DFT results

r2SCAN predicts that CoFeSi2Y (I-4m2) has an EFG Vzz (Y) of -4.39 ×10²¹ V/m², an yttrium electric field gradient (EFG) asymmetry parameter of 0.00, an EFG Vzz (Fe) of -0.42 ×10²¹ V/m², an iron electric field gradient (EFG) asymmetry parameter of 0.00, an EFG Vzz (Co) of -1.56 ×10²¹ V/m² and a cobalt electric field gradient (EFG) asymmetry parameter of 0.00.
r2SCAN predicts that InTiZnZr (P4mm) has an EFG Vzz (Zr) of 3.66 ×10²¹ V/m², a zirconium electric field gradient (EFG) asymmetry parameter of 0.00, a magnitude of CQ(Zr) of 15.6 MHz, a highest Zr NQR frequency of 4.67 MHz, an EFG Vzz (Ti) of 0.80 ×10²¹ V/m² and a titanium electric field gradient (EFG) asymmetry parameter of 0.00.